First-principles data

Heusler AlNi<sub>2</sub>Ti
functional: r²SCAN+rVV10
density of states within about 0.4 eV of the Fermi energy: 0.730 states/eV per atom

tetragonal AlRu<sub>4</sub>TaTi<sub>2</sub> (space group P4/mmm), point defect Pd<sub>Ru</sub>, 1/16 substitution
functional: SG4
density of states within about 0.4 eV of the Fermi energy: 0.339 states/eV per atom

RuCu3O6 (space group R-3), Co substituting for Ru (site 2 of 2), 1 in 4
functional: r2SCAN
density of states within about 0.4 eV of the Fermi energy: 0.437 states/eV per atom
spin polarisation near the Fermi level: -19.10 %
M<sub>tot</sub> per cell: 2.97 Bohr magnetons
largest local spin magnetic moment μ<sub>spin</sub>: 1.288 Bohr magnetons

V2W (space group P63/mmc)
functional: HISS
density of states within about 0.4 eV of the Fermi energy: 0.369 states/eV per atom

tetragonal CHfNZr (space group I-4m2), point defect v<sub>Hf</sub><sup>0</sup> (next to 4 C and 2 N), 32 atoms per supercell
functional: GAM
density of states within about 0.4 eV of the Fermi energy: 0.246 states/eV per atom

tetragonal In<sub>5</sub>MgSe<sub>8</sub> (space group I-4m2), point defect v<sub>Se</sub><sup>0</sup> (next to 3 In and 1 Mg), 28 atoms per supercell
functional: HISS
density of states within about 0.4 eV of the Fermi energy: 0.155 states/eV per atom

orthorhombic Co<sub>3</sub>Ni<sub>5</sub> (space group Cmmm), point defect Au<sub>Ni</sub> (site 3 of 3), 1/20 substitution
functional: SOGGA
density of states within about 0.4 eV of the Fermi energy: 1.258 states/eV per atom
spin polarisation near the Fermi level: -71.68 %
M<sub>tot</sub> per cell: 32.58 Bohr magnetons
largest local spin magnetic moment μ<sub>spin</sub>: 1.701 Bohr magnetons

rhombohedral Hf<sub>3</sub>N<sub>7</sub>Ti<sub>4</sub> (space group R-3m), point defect H<sub>N</sub> (site 4 of 4), 4.76% H doping
functional: HSE06
remark: doubtful: the cells may differ in a second way, such as a distortion that only some of them made, so their differences needn't come from the stated change
density of states within about 0.4 eV of the Fermi energy: 0.261 states/eV per atom

V3Mo4 (space group R-3), Re substituting for Mo (next to 2 Mo and 6 V), 1 in 16
functional: r2SCAN
density of states within about 0.4 eV of the Fermi energy: 0.665 states/eV per atom

tetragonal AgCu<sub>4</sub> (space group I4/mmm)
functional: HSE06
density of states within about 0.4 eV of the Fermi energy: 0.231 states/eV per atom

1T-vanadium disulfide (space group P-3m1), point defect Ag<sub>V</sub>, 1/9 substitution
functional: HSE06+D3(BJ)
density of states within about 0.4 eV of the Fermi energy: 0.156 states/eV per atom
spin polarisation near the Fermi level: 3.60 %
M<sub>tot</sub> per cell: 6.857 Bohr magnetons
largest local spin magnetic moment μ<sub>spin</sub>: 1.167 Bohr magnetons

tetragonal Ag<sub>2</sub>AuIn (space group I-4m2), point defect Hg<sub>In</sub>, 1/8 substitution
functional: OFR2
density of states within about 0.4 eV of the Fermi energy: 0.313 states/eV per atom

Ru2NiB2 (space group P4/mbm), neutral B vacancy, 40-atom cell
functional: r²SCAN+SOC
density of states within about 0.4 eV of the Fermi energy: 0.626 states/eV per atom

tetragonal Pd<sub>2</sub>W (space group I4/mmm), point defect Mo<sub>W</sub>, 11.1% Mo doping
functional: PBEsol
remark: doubtful
density of states within about 0.4 eV of the Fermi energy: 0.673 states/eV per atom

tetragonal GeLa<sub>2</sub>Ni<sub>4</sub>P<sub>3</sub> (space group P4mm)
functional: HSE06
density of states within about 0.4 eV of the Fermi energy: 0.324 states/eV per atom

tetragonal La<sub>2</sub>N<sub>2</sub>Zn (space group I4/mmm), point defect Ga<sub>Zn</sub>, 1/5 substitution
functional: r²SCAN+SOC
density of states within about 0.4 eV of the Fermi energy: 0.243 states/eV per atom

Ti5Se4 (space group I4/m), Bi substituting for Ti (7-fold site), 6.67% Bi
functional: HSE06
density of states within about 0.4 eV of the Fermi energy: 0.445 states/eV per atom

monoclinic Ag<sub>2</sub>Pd<sub>3</sub>Sn (space group C2/m)
functional: r²SCAN+SOC
density of states within about 0.4 eV of the Fermi energy: 0.285 states/eV per atom

cubic GaNb<sub>6</sub>Pd (space group Pm-3), point defect In<sub>Ga</sub>, 1/4 substitution
functional: HSE12s
density of states within about 0.4 eV of the Fermi energy: 0.998 states/eV per atom

triclinic B<sub>2</sub>Pd<sub>13</sub> (space group P-1), point defect Pt<sub>Pd</sub> (site 6 of 7), 1/26 substitution
functional: HSE06
density of states within about 0.4 eV of the Fermi energy: 0.608 states/eV per atom

triclinic Ge<sub>6</sub>SiSn<sub>5</sub> (space group P1), point defect Bi<sub>Sn</sub> (next to 3 Ge and 1 Sn), 1/10 substitution
functional: r2SCAN
density of states within about 0.4 eV of the Fermi energy: 0.157 states/eV per atom

rhombohedral Ca<sub>2</sub>LaN<sub>2</sub> (space group R-3m), point defect La<sub>Ca</sub><sup>0</sup>, 35 atoms per supercell
functional: r²SCAN+D4+SOC
density of states within about 0.4 eV of the Fermi energy: 0.210 states/eV per atom

triclinic Ba<sub>5</sub>Ga<sub>2</sub>SrZn<sub>6</sub> (space group P1), middle pair
functional: PBEsol
density of states within about 0.4 eV of the Fermi energy: 0.809 states/eV per atom
energy of the pair relative to the two isolated defects: -0.004 eV

NbV3O8 (space group C2/m)
functional: r²SCAN-L
density of states within about 0.4 eV of the Fermi energy: 0.356 states/eV per atom
spin polarisation near the Fermi level: 67.96 %
largest local spin magnetic moment μ<sub>spin</sub>: 2.052 Bohr magnetons

cubic AlZn<sub>7</sub> (space group Fm-3m), point defect Al<sub>Zn</sub><sup>0</sup> (next to 2 Al and 10 Zn), 32 atoms per supercell
functional: PBEsol
density of states within about 0.4 eV of the Fermi energy: 0.312 states/eV per atom

tetragonal AgCoCu<sub>6</sub> (space group P4/mmm), point defect v<sub>Co</sub><sup>0</sup>, 32 atoms per supercell
functional: r2SCAN
density of states within about 0.4 eV of the Fermi energy: 0.353 states/eV per atom
spin polarisation near the Fermi level: -16.57 %
M<sub>tot</sub> per cell: 5.528 Bohr magnetons
largest local spin magnetic moment μ<sub>spin</sub>: 1.903 Bohr magnetons

triclinic Mo<sub>2</sub>S<sub>5</sub>Se<sub>3</sub>V<sub>2</sub> (space group P1)
functional: LDA
density of states within about 0.4 eV of the Fermi energy: 0.580 states/eV per atom

orthorhombic Al<sub>6</sub>TaTi<sub>5</sub> (space group Cmmm)
functional: HISS
density of states within about 0.4 eV of the Fermi energy: 0.451 states/eV per atom

VCo3 (space group Pm-3m), W substituting for V, 1 in 8
functional: r2SCAN
density of states within about 0.4 eV of the Fermi energy: 0.782 states/eV per atom

tetragonal Ge<sub>4</sub>PdRh<sub>3</sub>Sr<sub>2</sub> (space group P-4m2), point defect v<sub>Ge</sub><sup>0</sup> (site 2 of 3), 30 atoms per supercell
functional: PBEsol
density of states within about 0.4 eV of the Fermi energy: 0.618 states/eV per atom

cubic AlCo<sub>2</sub>Ta (space group Fm-3m), point defect Re<sub>Ta</sub>, 1/8 substitution
functional: SOGGA11
density of states within about 0.4 eV of the Fermi energy: 0.742 states/eV per atom
spin polarisation near the Fermi level: -17.37 %
M<sub>tot</sub> per cell: 15.03 Bohr magnetons
largest local spin magnetic moment μ<sub>spin</sub>: 0.972 Bohr magnetons

Sn3Si4 (space group C2/m), neutral Sn vacancy (site 3 of 3), 42-atom cell
functional: HSE06
density of states within about 0.4 eV of the Fermi energy: 0.120 states/eV per atom